{"compound": "BaTa4O11", "space_group": "P6322", "method": "HSE06", "calculated energy band gap [eV]": 5.01}
{"compound": "Ba5LaO18Ta4Zn2", "space_group": "P3", "method": "r2SCAN", "heat of formation [eV atom⁻¹]": -3.08}